Computed values

Formula; Symmetry; System; observed; Method; Remark; Result
WMoS₂Se₂; Pm; -; -; r2SCAN+D3(BJ); doubtful; mean electron effective mass 0.61 m_e
CaCd₂C₃N₆; C2/m; -; -; DFT (r2SCAN); -; mean electron effective mass 0.67 m_e
NbIn3N4; Pm-3m; -; -; DFT (PBEsol); -; lattice constant a 4.610 Å
PtPdSi₂; Pmn2₁; (100)-oriented surface, 5.3 Å thick layer; -; DFT (LDA); -; calculated band gap 0.00 eV
Bi₃GaO₆; R3; -; -; PBE+D3(BJ); doubtful: it includes the strain energy of another functional's geometry; formation energy -1.33 eV/atom
chalcopyrite CuAlS₂; -; (110)-oriented surface, 9.4 Å thick layer; bulk CuAlS2 (chalcopyrite, I-42d): band gap 3.49 eV; DFT (PBEsol); -; calculated band gap 1.48 eV
Al; -; (311) thin film, thickness: approx. 11 Å; -; optB86b-vdW; -; density of states within about 0.2 eV of the Fermi level 0.425 states/eV per atom
InGaAsSb; R3m; substitutional Zn impurity at the Ga site, (0001) biaxial strain ε_∥ = +1.5% (ordered-cell indexing), 25% Zn; -; DFT (PBEsol); -; density of states within about 0.4 eV of the Fermi level 0.200 states/eV per atom
CsRbTiF₆; P3m1; -; -; DFT (PBEsol); -; formation energy -3.29 eV/atom
CoNiSi₂; Pmn2₁; (010)-oriented surface, 5.1 Å thick layer; -; WC; -; density of states within about 0.2 eV of the Fermi level 1.019 states/eV per atom
SnGeBr₂I₂; P2/m; -; -; DFT (LDA); -; "calculated widest gap near the Fermi level 1.535 eV; calculated gap between filled and empty levels 1.535 eV"
TaNbN2; P-6m2; -; -; DFT (PBE); -; "density of states at the Fermi level 0.191 states/eV per atom; mean Fermi velocity 4.531 10⁵ m/s"